Calculated properties

- Ti$_7$Al$_3$B$_{20}$ in Pmmm: r²SCAN V/N 8.4 Å3/atom
- NaBa4B3N6 in Im-3m: GGA-PBEsol net magnetization 0.00 μB/atom
- Y$_2$(CN$_2$)$_3$ in C2/m, H interstitial: the study of a defect (r²SCAN, against HSE06's band edges) defect formation energy E$_f$ (E$_F$ at midgap, most favorable chemical potentials) 1.14 eV
- hexagonal ZrO: r²SCAN, with faces that a learned potential relaxed and DFT didn't energy of formation of a 5 nm nanocrystal based on surface slabs optimised with an ML potential instead of DFT -2.715 eV atom⁻¹
- triclinic HfNbO4 in P-1: SCAN ΔH$_f$ -3.24 eV atom⁻¹
- Au2In22ZrGe8S44 in P-1, no spin: r²SCANh ΔH$_f$ -0.62 eV atom⁻¹
- Ti$_3$In$_2$Sn in P4/mmm: r²SCAN net magnetization 0.00 μB/atom
- Cu$_5$InSi$_2$Se$_8$ in P1, (01$\bar{1}$) surface plane: r²SCAN E$_{surf}$ 0.33 J/m²
- Gd$_3$LuTi$_4$O$_{14}$ in R$\bar{3}$m: r²SCAN ΔH$_f$ -3.59 eV atom⁻¹
- Y$_5$ZrGe$_3$Se$_3$ in Cm: r²SCAN V/N 24.2 Å3/atom
- Ru4SnGe2Si in P1, (110) surface: r²SCAN E$_{surf}$ 1.75 J/m²
- Zn$_2$SiO$_5$ in Imm2, (101) surface plane: r²SCAN E$_{surf}$ 0.71 J/m²
- Ca$_3$Cu$_2$ in R$\bar{3}$: r²SCAN ΔH$_f$ -0.07 eV atom⁻¹
- CsW2ReTe3 in P21/m, (101) surface: r²SCAN+rVV10 E$_{surf}$ 0.32 J/m²
- Ag2MgSiSe3S in Cm: derived from a search for surface states (r²SCAN) surface-to-bulk band gap ratio (semilocal DFT) 100 %
- HfNb$_2$C$_2$ in R$\bar{3}$m, neutral C vacancy defect: r²SCAN ΔM$_{tot}$ per vacancy 0.00 μB
- Sc$_6$Ti$_{20}$IrN$_{27}$ in Fm$\bar{3}$m: r²SCAN shear modulus 184 GPa, tensile modulus 451 GPa
- Ca$_4$SnSe$_2$S$_3$ in P4/nmm: r²SCAN crystal density 3.59 g/cm³, energy above the convex hull of competing phases 31 meV atom⁻¹, cohesive energy per atom 4.55 eV atom⁻¹
- Si$_{25}$C$_{23}$ in P3m1: r²SCAN crystal density 3.17 g/cm³, energy above the convex hull of competing phases 91 meV atom⁻¹, cohesive energy per atom 6.28 eV atom⁻¹
- CuMg$_9$O$_{10}$ in C2/m: r²SCAN+U V/N 9.3 Å3/atom
- AgGa$_{15}$O$_{16}$F$_{16}$ in C2, non-spin-polarized: r²SCAN+rVV10 V/N 10.7 Å3/atom
- BaTe in P6$_3$/mmc: r²SCAN+rVV10 shear modulus 17 GPa, tensile modulus 44 GPa
- Y$_3$Ni$_2$Sn$_3$ in Cmcm: r²SCAN bulk modulus B$_0$ 89 GPa
- Sc5Ir2O12 in C2/m: r²SCAN theoretical E$_g$ 0.00 eV